Crystal & Method & ΔH of reaction at 298 K [kJ mol⁻¹] \\
\hline
gas-phase proton-transfer reaction SiBr$_{3}$NH$_{2}$ + NH$_{3}$ → SiBr$_{2}$(NH$_{2}$)$_{2}$ + HBr & PW6B95-D3(BJ)//ωB97X-D3(BJ) & 10.6 \\